Calculated properties

Q: What does HSE06 hybrid DFT give for an argon interstitial (Ar_i) in 2H-molybdenum disulfide (P6_3/mmc)?
A: The nearest-neighbor Ar-S distance (charge state 0) is 2.67 angstrom.